Computed values

crystal  symmetry  case  functional  remark  result
In-Zn-O in the amorphous phase (In:Zn at. ratio 1:3)  -  In atom (bonded to 4 O; 3.95 Å from the defect) at interstitial H (charge -1; as H on metal; nearest metals Zn at 1.6 Å, Zn at 1.9 Å, In at 2.2 Å, Zn at 3.0 Å and Zn at 3.1 Å)  r2SCAN  such values missed their lab check, which had only other elements; a learned potential made the glass; usually not the lowest form at this charge; the sign means little, as η is near 1  indium-115 quadrupolar coupling C_Q 188 MHz; EFG tensor asymmetry 0.97
AlN  -  Y_Al-V_N associate, charge 0, spin 1/2, about Cs symmetry, nucleus: Al with 3 N at 1.86 to 1.93 Å, 2.98 Å from the atom with the most spin, mean of 2 alike  PBEsol on HSE06 geometries  the sign means little, as η is near 1  aluminum-27 nuclear quadrupole coupling eQV_zz/h -5.71 MHz
clean Rh(111)  -  ordered monolayer of the carboxylic acid C11H5F17O2 (R-COOH → RCOO* + ½ H2, R = 1H,1H,2H,2H-perfluorodecyl), areal density 2.3 nm⁻², 1-molecule supercell  r2SCAN+rVV10 on rev-vdW-DF2 geometries  this kind of calculation missed its lab check; such changes were mostly too negative  coating-induced work function change -0.60 eV
cubic W  Im-3m, No. 229  Re substituting for W at a ⟨100⟩ edge dislocation, b = ⟨100⟩, line direction ⟨011⟩, slip plane (011), defect spacing of 8.9 Å along the line  PBEsol  -  shortest interatomic distance to Re in the bulk crystal 2.73 Å; Löwdin charge of Re in the bulk 0.23 e
amorphous InGaZnO_x (In/Ga/Zn molar ratio 2/1/1)  -  O atom (neighbours Ga at 1.84 Å (which has 4 O), Zn at 1.88 Å (4 O), In at 2.23 Å (4 O); 3.18 Å from the defect) at an O vacancy holding one H (charge -1; as H on metal; the missing O was bonded to 2 In and 1 Ga; nearest metals In at 2.0 Å, In at 2.1 Å, Ga at 2.1 Å, Zn at 2.7 Å and Zn at 3.2 Å)  HSE06 on r2SCAN geometries  such values missed their lab check; a learned potential made the glass; it may ionize in a larger cell; metals trap two of the electrons, and in HSE06 such forms are almost never as stable as charge +1  C_Q (e²qQ/h) of ¹⁷O 4.39 MHz; EFG tensor asymmetry 0.89
aqueous [Mn(C3H2O4)(OH)(H2O)3]⁻  -  trigonal bipyramidal, sextet, ligand bound by 1 carboxyl O; ligand, in any protonation state: malonate  B3LYP-D4/C-PCM with no outer waters  -  O–H distance for the bond involving the most positive hydrogen atom 0.971 Å; zero-point energy (ZPE) 362.3 kJ/mol; manganese coordination number (CN) 5
ordered Hf0.5Zr0.5O2  Pc, No. 7  Mg_Hf-Ta_Hf associate, polar o-phase, (001) planes stacked Hf/Zr/Hf/Zr, q = -1  r2SCAN  such values missed their lab check  initial-state O 1s core-level shift (CLS, binding-energy scale) from pristine bulk for one atom in the shell 3.9 Å from the defect center, higher in value of the shell's 2 site classes -0.03 eV; initial-state O 1s BE shift vs. pristine bulk (one atom, 4.1 Å from defect center) -0.54 eV
4-cation-layer (0001) free-standing slab of La2O3 in the hexagonal P-3m1 phase  -  indexed with a = 3.9 Å, b = 3.9 Å, c = 6.1 Å, (2×2) slab, each surface with 3 adsorbed NH3 per 53 Å²  one-shot HSE06 on r2SCAN+rVV10 orbitals and geometries  not checked against measurements; sensitive to the arrangement of H; the k-mesh can miss a band edge  depth of the bulk conduction band minimum below the mean vacuum level of the two faces -0.91 eV
Ir(CH2CHCH2)(ads) on Ir(100)  -  -  RPBE//rev-vdW-DF2  the same calculation in rev-vdW-DF2 missed its lab check  formation energy E_f with respect to solid iridium and gaseous CH4 and H2 3.14 eV
monoclinic ZrO2  P21/c, No. 14  point defect N_i, spin magnetic moments of 1 and 0 μB in charge states +2 and +1, respectively  HSE06  -  ΔQ (+2/+1) 3.01 amu^½ Å; ΔR_max between charge states +2 and +1 0.44 Å
bare CoSi2(111), ending in a Si-Co-Si trilayer  -  ordered monolayer of the thiol C6H6S (R-SH → RS* + ½ H2, R = phenyl), 3.28 molecules per nm², 2 per cell  optB88-vdW on rev-vdW-DF2 geometries  this kind of calculation missed its lab check; such changes were mostly too negative; noisy by about 0.05 eV  coating-induced work function change -1.43 eV
Hf(NH)Cl2* → Hf(HCl)NCl* on Hf/N-terminated HfN(100)  -  -  r2SCAN+rVV10//rev-vdW-DF2  this method puts whole depositions too far uphill  reaction energy at infinite separation of the adsorbed species 3.14 eV
H interstitial defect near the Si3N4–GaN(1-100) interface  -  host a-Si3N4, depth from interface 2: 1.3 Å, bonded neighbors: 1 N at q = +1, 1 Si at q = -1  HSE06  one site in one model; the H stays a proton, with its electrons on the stack's own atoms  net spin moment of the cell at charge 0 1 μB; H–N bond length, the shortest bond of the H atom, in charge state 0 1.063 Å; IAO charge on the hydrogen atom (q = 0) 0.22 e; maximum Hirshfeld spin moment on a single atom (Si), charge state 0 0.30 μB
SiH2Cl2 adsorbed on β-Si3N4(0001) with 6.0 Cl and 6.0 NH per nm²  -  coverage 0.67 per nm², intact  r2SCAN+rVV10  -  adsorbate net charge from Bader analysis 0.00 e; shift in the local vacuum level above the surface upon adsorption -0.20 eV
a-InGaZnO4 with OH coverage of 6.9 nm⁻²  -  F atom (bonded to In of the surface; F-surface In 2.15 Å) of reacted ClF3 (split into ClF2O (with O from the slab, on In) and F (on In)), surface concentration Γ = 0.86 nm⁻²  r2SCAN ΔSCF on r2SCAN+rVV10 geometries  not checked against measurements; one small patch, and a learned potential made the glass; the surface is metastable, as it has a lower form; other products may be lower  F 1s CLS relative to gas-phase ClF3 (F bonded to Cl, averaged over 3 atoms) -4.90 eV; ΔEIS(F 1s) relative to F bonded to Cl in gaseous ClF3, averaged over 3 such F atoms -3.14 eV; screening-induced part of the F 1s core-level shift relative to the average of 3 F atoms bonded to Cl in free ClF3 molecules -1.76 eV
In-Zn-O in the amorphous phase (In:Zn at. ratio 1:2)  -  Zn atom (bonded to 4 O at 1.90 to 2.06 Å) (the higher in coupling of 2 such), pristine, quenched model 5  r2SCAN with semicore states  such values missed their lab check; a learned potential made the glass  ⁶⁷Zn quadrupolar coupling constant C_Q 22.9 MHz
monoclinic HfO2  P21/c, No. 14  Mg_Hf-Nb_Hf associate, charge 0, spin 1/2, about C1 symmetry, nucleus: Mg with 6 O at 2.10 to 2.23 Å, part of the defect, 2.17 Å from the atom with the most spin  HSE06  this charge is never the stable one  ²⁵Mg quadrupolar coupling constant CQ -5.16 MHz; asymmetry parameter of the electric-field-gradient (EFG) tensor 0.65; site spin magnetisation (Voronoi-cell integration) -0.003 electrons; s-orbital spin population in the atom's PAW sphere -0.001 electrons; p contribution to the site's PAW-sphere spin magnetisation -0.001 electrons
Cl_O defect in a-In-Ga-Zn-O with a cation ratio of In:Ga:Zn = 2:1:2  -  O site coordinated by one Zn (1.88 Å), one Ga (2.07 Å) and two In (2.16, 2.34 Å) in the pristine host  DD-PBE0  a learned potential made the glass; not checked against measurements; one site in one model; includes a lasting rearrangement of the glass  Fermi level, counted upwards from the conduction band minimum, at which the ion takes two electrons and parts into a neutral O vacancy and a distant ion (charge +1) 0.44 eV
OH⁻-induced splitting of Si(OH)3-OSi(OH)2F (SiO2 model cluster) at its Si–O bond under aqueous conditions  -  3 additional explicit water molecules, 1 M etchant, associative mechanism  LC-ωPBE-D3(BJ)/SMD//B3LYP-D4  this method missed its lab check  largest free energy barrier at 25 °C measured from the reactants or any preceding minimum 65.6 kJ/mol; log₁₀(k_TST/s⁻¹) per bond (25 °C, [etchant] = 1 M) 1.3
α-cristobalite SiO2(101) with 4.9 single silanols per nm²  -  etch step (*O)ZrF3 + H2O(g) → *OH + ZrF3(OH)(g) (H2O breaking the last Zr-O back bond; once the site has reacted with 2 HF; Zr in place of the reacting Si atom; the site also has a dative bond to *OH), 1.63 nm² cell  r2SCAN+rVV10  -  ZPE correction to the reactant adsorption energy 0.13 eV; ΔE_ZPE (separated reactants → separated products) -0.02 eV
an O vacancy with added N near the interface of amorphous HfO2 on amorphous InGa3Zn2O8  -  1.0 Å into the amorphous HfO2 from interface 1  HSE06  one site in one model; the defect moves or rebonds away from this site; this method missed its lab check  Fermi-contact term A_iso for N-14, atom of highest spin density, q = +4 33.8 MHz
gas-phase ligand exchange TiCpCl3 + Al(CH3)3 → Ti(CH3)Cl3 + Al(CH3)2Cp  -  -  ωB97X-D3(BJ)  -  TS entropy at 298 K and 1 bar relative to separated reactants (singlet pathway, step 1 of 2) -223.0 J/(mol K); ΔE_ZPE (separated reactants → transition state of singlet step 1 of 2) 7.0 kJ/mol
amorphous In-Ga-Zn oxide (In:Ga:Zn = 1:2:1)  -  O atom (bonded to 1 In and 2 Ga; 3.11 Å from the defect) at interstitial H (charge -1; as a hydroxyl; nearest metals Ga at 2.3 Å, Ga at 2.3 Å, Zn at 2.8 Å, Zn at 3.0 Å and In at 3.0 Å)  r2SCAN  not checked against measurements; a learned potential made the glass; metals trap two of the electrons, and in HSE06 such forms are almost never as stable as charge +1; includes a lasting rearrangement of the glass; without the cell's charged background, about 0.2 eV higher per unit of positive charge; with the core hole its sign may differ  initial-state oxygen 1s core-electron binding energy minus its mean value in the film without defects -0.48 eV; O 1s binding energy shift in the initial-state approximation, relative to the same atom without the defect -0.21 eV
anatase TiO2  I41/amd  vacancy of Ti, net spin 1 μB at charge -3 and 0 μB at charge -4  HSE06  one charge is never the lowest (negative U)  ΔQ (-3/-4) 2.32 amu^½ Å; ΔR_max between charge states -3 and -4 0.19 Å